Mg₃Sc [No. 129], ion: H, by: interstitial, directions: 1; a learned potential (on structures that it relaxed and DFT didn't); Em (H_i, lowest-barrier path, MLIP): 0.59 eV